[vdW-DF3-opt1] Pd15WAl32 (Im-3m) (remark: doubtful): density of states within about 0.4 eV of the Fermi level = 0.378 states/eV per atom
[HSE06] In₂Ni₂Na (P1̄, no. 2): density of states within about 0.4 eV of the Fermi level = 0.391 states/eV per atom, shear modulus (Hill average) = 19.19 GPa, Young's modulus (Hill average) = 51.55 GPa, Poisson's ratio (Hill average) = 0.343, longitudinal speed of sound in a polycrystal = 3.609 km/s, transverse speed of sound in a polycrystal = 1.763 km/s
[r²SCAN] In₂RhS₄ (Imma, no. 74): density of states within about 0.4 eV of the Fermi level = 0.251 states/eV per atom
[HSE06+D3(BJ)] TaW3S4Se4 (Imm2): density of states within about 0.4 eV of the Fermi level = 0.216 states/eV per atom
[PBEsol] AlNbC (P4/nmm, no. 129), neutral carbon-site vacancy (V_C), supercell size: 48 atoms: density of states within about 0.4 eV of the Fermi level = 0.424 states/eV per atom
[r²SCAN] Rh7Ga (Fm-3m), neutral Ga vacancy, 32-atom cell: density of states within about 0.4 eV of the Fermi level = 1.060 states/eV per atom
[PBEsol] ordered Ta₀.₅Nb₀.₅Co₄Al (P3m1, no. 156), neutral cobalt antisite on the aluminum site (Co_Al) (next to 3 Al, 12 Co and 1 Nb), supercell size: 36 atoms: density of states within about 0.4 eV of the Fermi level = 1.270 states/eV per atom, spin polarisation near the Fermi level = -16.51 %, net spin moment of the cell = 13.39 μB, largest spin moment on one atom = 1.330 μB
[LAK] Al₆Ga₂N₇P (P3m1, no. 156), zinc-on-gallium substitution (Zn_Ga) (next to 1 N), dopant: Zn, 25%: density of states within about 0.4 eV of the Fermi level = 0.041 states/eV per atom
[LAK] SnCu₄Ag (F4̄3m, no. 216), neutral silver-site vacancy (V_Ag), supercell size: 24 atoms: density of states within about 0.4 eV of the Fermi level = 0.392 states/eV per atom
[BEEF-vdW] W₃TaS₅Se₃ (P3m1, no. 156), molybdenum-on-tungsten substitution (Mo_W) (site 1 of 3), 1 of 9 replaced: density of states within about 0.4 eV of the Fermi level = 0.193 states/eV per atom
[PBEsol] Co₄WNb (P3̄m1, no. 164), neutral interstitial hydrogen atom (Hᵢ), supercell size: 36 atoms: density of states within about 0.4 eV of the Fermi level = 1.423 states/eV per atom
[HSE06] PdPt₁₄Mn (P4/mmm, no. 123), neutral interstitial carbon atom (Cᵢ), supercell size: 32 atoms: density of states within about 0.4 eV of the Fermi level = 0.665 states/eV per atom, spin polarisation near the Fermi level = -32.00 %, net spin moment of the cell = 20.6 μB, largest spin moment on one atom = 4.298 μB
[PBEsol] ordered Mg₀.₂Zn₀.₈Rh (P4/mmm, no. 123) (remark: doubtful: the average over energy may be far from the value at the Fermi level itself, and can even change the other way): density of states within about 0.4 eV of the Fermi level = 0.863 states/eV per atom
[r²SCAN] Ti₂NbSiC₄ (P3m1, no. 156): density of states within about 0.4 eV of the Fermi level = 0.321 states/eV per atom
[r²SCAN] Ta3B2 (P4/mbm), W substituting for Ta (12-fold site), 1 in 18: density of states within about 0.4 eV of the Fermi level = 0.237 states/eV per atom
[PBEsol] VPt3 (Pm-3m), Ni substituting for Pt, 1 in 24: density of states within about 0.4 eV of the Fermi level = 1.016 states/eV per atom, spin polarisation near the Fermi level = 67.11 %, net spin moment of the cell = 9.955 μB, largest spin moment on one atom = 1.482 μB